triclinic FeCoPt6Cu8 [P-1, #2] was studied in EAM (force field), where its cell volume per atom equals 12.4 Å^3/atom.